Simulation summary

hydroxylated monoclinic HfO2 (-111) surface with 2.3 terminal OH/nm² and 2.3 bridging OH/nm², etch step *Hf + *OH + HF(g) + NH3(g) → *Hf-F + H2O(g) + NH3(g) (HF turning OH into H2O, with NH3 as the proton's relay), 1.31 nm² cell by r2SCAN+rVV10 → product-state length of the new Hf-F bond 1.94 Å
α-cristobalite SiO2(101) with 4.9 single silanols per nm², etch step (*O)3Hf(OH) + HF(g) + H2O(g) → (*O)3HfF + H2O(g) + H2O(g) (HF replacing OH, with H2O as the proton's relay; Hf in place of the reacting Si atom), 1.63 nm² cell by r2SCAN+rVV10 → final-state length of the newly formed Hf–F bond 1.91 Å